DFT results

compound	symmetry	system	theory	remark	result
C$_{5}$Ti$_{2}$VZr$_{2}$	R$\bar{3}$m, rhombohedral	neutral antisite vanadium on the Ti sublattice, 40-atom cell	DFT-HSE06	-	DOS near E$_{F}$ (about ±0.4 eV) 0.187 states/eV per atom
AgHf	P4/nmm, tetragonal	-	DFT (LDA)	doubtful: it includes the strain energy of another functional's geometry	formation enthalpy -0.14 eV atom⁻¹
BaPt$_{3}$	C2/m, monoclinic	substitutional Ca on the Ba site (20-fold site), 1 in 9	DFT-PBEsol	-	substitution energy 0.02 eV
AuFePd$_{3}$	C2/c, monoclinic	-	DFT-PBEsol	without LO-TO splitting	highest optical phonon frequency at Γ 223 cm^-1
AsNbTe	C2/m, monoclinic	substitutional Mo on the Nb site, 1 in 10	r²SCAN+SOC	-	DOS near E$_{F}$ (about ±0.4 eV) 0.603 states/eV per atom
Cs2Ca2PAs	P4mm	La substituting for Ca, 1 in 8	DFT-r2SCAN	-	computed widest DOS gap near the Fermi level E$_{F}$ 1.797 eV; computed gap between the highest occupied and lowest unoccupied levels 0.000 eV
FeRh2In	Fm-3m	-	DFT-HSE06	-	computed E$_{g}$ 0.00 eV
M-yttrium tantalate (110) surface	-	9.5 Å film	DFT (LDA)	doubtful: it includes the strain energy of another functional's geometry	surface formation energy 1.32 J m⁻²
AgCu$_{5}$Sb$_{2}$Sn$_{2}$	Pm, monoclinic	-	DFT-PBEsol	-	formation enthalpy 0.07 eV atom⁻¹
Cs2LiSb	Cmcm	-	revTPSS	-	computed E$_{g}$ 1.08 eV
Sr2HfSnO6	P21/c	neutral Sr vacancy, 40-atom cell, from the pure elements	DFT-r2SCAN	-	energy of formation 9.97 eV
CoMnNiSe$_{3}$	P2$_{1}$/m, monoclinic	isolated sheet, 2 layers	r²SCAN+rVV10	doubtful	computed E$_{g}$ 0.00 eV
S$_{6}$Se$_{2}$Sn$_{3}$Ti	P3m1, trigonal	substitutional In on the Sn site (site 3 of 3), 1 in 12	r²SCAN+D3(BJ)	-	cell length a 3.643 angstrom; unit-cell edge length c 24.01 angstrom; avg. dopant–NN distance (6 neighbors) 2.661 angstrom; atomic volume change ΔΩ/Ω$_{0}$ 0.070 %
NbRhTaTi	F$\bar{4}$3m, cubic	-	DFT-r2SCAN	-	cell length a 6.370 angstrom
Ga$_{4}$O$_{7}$Sr	C2/c, monoclinic	substitutional Ti on the Ga site (site 1 of 2), 1 in 8	DFT (LDA)	doubtful: it includes the strain energy of another functional's geometry	substitution energy -2.17 eV
O$_{6}$PbReSrZn	I$\bar{4}$, tetragonal	-	DFT-r2SCAN	-	total magnetic moment per atom 0.10 μ_B/atom
AgPt$_{6}$Zr	P4/mmm, tetragonal	neutral Pt vacancy (next to 4 Ag and 8 Pt), 32-atom cell, from the pure elements	DFT-r2SCAN	-	energy of formation 1.45 eV
MoSeTe$_{3}$W	-	isolated sheet	DFT-PBEsol	doubtful	electron affinity (EA) 3.61 eV
Ba$_{2}$CaF$_{6}$ (010) surface	Immm, orthorhombic	8.9 Å film	DFT-PBEsol	-	electron affinity (EA) 3.34 eV
sodium triniobate (NaNb$_{3}$O$_{8}$)	Pmmn, orthorhombic	substitutional Hf on the Nb site (4-fold site), 1 in 12	DFT-HSE06	-	substitution energy 0.84 eV
Ag$_{5}$Cu$_{3}$ (100) surface	I4mm, tetragonal	9.9 Å film	DFT-PBEsol	-	DOS near E$_{F}$ (about ±0.2 eV) 0.282 states/eV per atom
LaRh$_{6}$SbSi$_{3}$	P$\bar{6}$m2, hexagonal	-	r²SCAN+SOC	-	DOS near E$_{F}$ (about ±0.4 eV) 0.396 states/eV per atom
L12 NbRu$_{3}$	-	substitutional Pt on the Ru site, 1 in 24	DFT-r2SCAN	-	substitution energy -1.15 eV
NaTmS2O8	P21/m	(010) surface, 6.9 Å film	DFT-PBEsol	-	total magnetic moment per atom 0.17 μ_B/atom
Mn$_{2}$Zn$_{5}$	-	(001)-oriented slab, about 10 Å thick ({11-23} on the underlying hexagonal axes), with Fe for the outermost Mn	DFT-PBEsol	-	work function Φ 4.15 eV
FeNa$_{2}$Se$_{2}$	Ibam, orthorhombic	substitutional Cu on the Fe site, 1 in 6	DFT-r2SCAN	not the ground state	net spin magnetic moment per cell 21 Bohr magnetons; maximum atom-resolved spin moment 3.498 Bohr magnetons
Ru$_{2}$SnZr	Fm$\bar{3}$m, cubic	substitutional In on the Sn site, 1 in 8	OFR2	-	DOS near E$_{F}$ (about ±0.4 eV) 0.281 states/eV per atom
As$_{2}$HgK$_{2}$Na$_{2}$ (11$\bar{2}$0) surface	R$\bar{3}$m, rhombohedral	13.3 Å film	DFT-r2SCAN	-	electron affinity (EA) 2.46 eV
Al$_{5}$As$_{8}$BGa$_{2}$	Fmm2, orthorhombic	neutral As vacancy (site 2 of 4), 32-atom cell	r²SCAN+rVV10	doubtful	net spin magnetic moment per cell 1 Bohr magnetons
Hf5N4	R-3m	(10-11) surface, 8.2 Å film	DFT-PBEsol	-	computed E$_{g}$ 0.00 eV
InNi$_{2}$Y	P6$_{3}$/mmc, hexagonal	-	MACE-MPA-0 (machine-learned potential)	-	Voigt–Reuss–Hill shear modulus 34.95 GPa; VRH-averaged elastic modulus E 90.74 GPa; C11 137.3 GPa; C12 75.72 GPa; C13 45.08 GPa; C33 93.47 GPa
Cu$_{2}$O$_{10}$P$_{2}$U	C2/m, monoclinic	neutral H interstitial defect, 30-atom cell	DFT-PBEsol	doubtful	net spin magnetic moment per cell 0.041 Bohr magnetons; maximum atom-resolved spin moment 0.534 Bohr magnetons